First-principles data

[MS-B86bl] hexagonal Pt2 Sn3 (P6₃/mmc): electronic density of states near the Fermi level (within about 0.4 eV) = 0.319 states/eV per atom
[r²SCAN] rhombohedral Ca2 Rh3 Zn1 (R3̄m): electronic density of states near the Fermi level (within about 0.4 eV) = 0.800 states/eV per atom